{"formula": "Hf2ZrTiO8", "sg": "No. 8", "case": "uniaxial strain ∥ [001]: +3%", "xc": "PBEsol", "conduction-band effective mass [mₑ]": 1.00}
{"formula": "InPS4", "sg": "I-4", "xc": "PBEsol", "conduction-band effective mass [mₑ]": 0.34}
{"formula": "Rb2CaH4", "sg": "No. 139", "case": "(110) biaxial strain, ε = -3%", "xc": "r2SCAN", "conduction-band effective mass [mₑ]": 0.77}
{"formula": "TiRuO3", "sg": "R3c", "xc": "PBE", "conduction-band effective mass [mₑ]": 1.31}
{"formula": "HfZr2TiO8", "sg": "No. 121", "xc": "optB88-vdW", "conduction-band effective mass [mₑ]": 2.98}
{"formula": "Sb2S3 (antimony trisulfide)", "case": "ultrathin sheet, +0.75% in-plane biaxial strain", "xc": "optB88-vdW", "conduction-band effective mass [mₑ]": 0.21}
{"formula": "Zn2SSe", "sg": "No. 115", "xc": "LDA", "conduction-band effective mass [mₑ]": 0.12}
{"formula": "Sb2SeTe2", "case": "ultrathin sheet, +1.5% in-plane biaxial strain", "xc": "LDA", "conduction-band effective mass [mₑ]": 0.10}
{"formula": "B6As5N", "sg": "No. 157", "xc": "GFN1-xTB (tight binding)", "remark": "doubtful", "conduction-band effective mass [mₑ]": 0.41}
{"formula": "MgGeO2", "sg": "No. 12", "xc": "rev-vdW-DF2", "conduction-band effective mass [mₑ]": 0.54}
{"formula": "Li2TiSiO5 (lithium titanium silicate)", "sg": "No. 129", "case": "(001) biaxial strain, ε = -0.75%", "xc": "PBE", "conduction-band effective mass [mₑ]": 2.18}
{"formula": "Zr2CoAuSn2", "sg": "No. 160", "xc": "PBE", "conduction-band effective mass [mₑ]": 1.20}
{"formula": "Sr3HfTi2O9", "sg": "No. 123", "case": "uniaxial strain ∥ [001]: -2.4%", "xc": "r2SCAN", "conduction-band effective mass [mₑ]": 0.68}
{"formula": "CsNaSn2Cl6", "sg": "No. 123", "xc": "PBEsol", "conduction-band effective mass [mₑ]": 0.13}
{"formula": "LaBiAl2O6", "sg": "R32", "case": "-1.5% biaxial strain in the (0001) plane", "xc": "PBE", "conduction-band effective mass [mₑ]": 0.33}
{"formula": "BiGaO3", "sg": "No. 140", "xc": "r2SCAN", "conduction-band effective mass [mₑ]": 0.26}
{"formula": "Au2BiSbSe4", "sg": "No. 9", "xc": "PBE", "conduction-band effective mass [mₑ]": 0.36}
{"formula": "Pb2P2O7 (lead pyrophosphate)", "sg": "No. 14", "xc": "PBEsol", "conduction-band effective mass [mₑ]": 0.83}
{"formula": "GeSi2N4", "sg": "Pm", "case": "+0.8% uniaxial strain along [001]", "xc": "PBEsol", "conduction-band effective mass [mₑ]": 0.42}
{"formula": "NaLiCl2", "sg": "No. 123", "xc": "LDA", "conduction-band effective mass [mₑ]": 0.40}
{"formula": "In2GaAlAs2P2", "sg": "No. 25", "case": "shear strain of +4.5% between the [100] and [010] directions", "xc": "r2SCAN", "conduction-band effective mass [mₑ]": 0.11}
{"formula": "WSeTe", "case": "ultrathin sheet", "xc": "PBEsol", "remark": "doubtful", "conduction-band effective mass [mₑ]": 0.51}
{"formula": "SnGeSi4O12", "sg": "C2", "xc": "PBEsol", "conduction-band effective mass [mₑ]": 0.74}
{"formula": "MoTe4Br", "sg": "No. 2", "case": "at 1 GPa", "xc": "PBE+D3(BJ)", "remark": "doubtful", "conduction-band effective mass [mₑ]": 0.31}
{"formula": "LuScTa2O8", "sg": "No. 3", "case": "(001) biaxial strain, ε = -1.5%", "xc": "PBEsol", "conduction-band effective mass [mₑ]": 1.47}
{"formula": "BN (boron nitride)", "sg": "No. 42", "case": "uniaxial strain ∥ [010]: -1%", "xc": "r2SCAN+rVV10", "conduction-band effective mass [mₑ]": 0.45}
{"formula": "CSi3O8", "sg": "Cmmm", "xc": "r2SCAN", "conduction-band effective mass [mₑ]": 0.55}
{"formula": "BaSrTiSnO6", "sg": "No. 216", "case": "lattice fixed to that of BaSrZrSnO6", "xc": "PBEsol", "conduction-band effective mass [mₑ]": 0.46}
{"formula": "Li2AgAuPd2O4", "sg": "No. 25", "case": "(100) biaxial strain, ε = +2%", "xc": "PW91", "remark": "doubtful: the gap is so narrow that the bands may be inverted", "conduction-band effective mass [mₑ]": 0.73}
{"formula": "CdI2 (cadmium iodide)", "case": "ultrathin sheet", "xc": "PBEsol", "conduction-band effective mass [mₑ]": 0.45}
{"formula": "TiO2 (titanium dioxide)", "sg": "No. 227", "experiment": "TiO2 (anatase, I41/amd): electron mass 1 m_e (single crystal)", "xc": "r2SCAN", "conduction-band effective mass [mₑ]": 0.97}
{"formula": "SnGe2N4", "sg": "No. 74", "case": "(001) biaxial strain, ε = +1.5%", "xc": "PBE", "remark": "doubtful: the gap is so narrow that the bands may be inverted", "conduction-band effective mass [mₑ]": 0.12}